| formula | space group | system | functional | empty surface states below conduction bottom [eV] | tensile surface stress averaged over directions [N/m] |
|---|---|---|---|---|---|
| Cu5V2O10 | P21/c | (1 0 -2) surface plane, terminated by 0.5 O (out of 2 O) over Cu (out of Cu2O), a half-occupied layer of O, Cu, O, a half-occupied layer of O, CuO (out of Cu2O), 1.5 O (out of 2 O) and VO | DFT (r2SCAN) | 0.55 | 0.2 |
| barium zinc oxysulfide (BaZnOS) | Cmcm | (1 0 0) surface plane, terminated by BaZnOS over BaZnOS | DFT (r2SCAN) | 0.24 | -0.6 |